Calculated properties

## Ni2 Si2 Zr1 in No. 139, r2SCAN structure
LAK results
specific Sharvin conductance, (001) plane: 0.905 ×10¹⁵ S/m²
specific Sharvin conductance, (100) plane: 0.694 ×10¹⁵ S/m²
specific Sharvin conductance, (110) plane: 0.663 ×10¹⁵ S/m²
specific Sharvin conductance, (101) plane: 0.741 ×10¹⁵ S/m²
specific Sharvin conductance, (111) plane: 0.675 ×10¹⁵ S/m²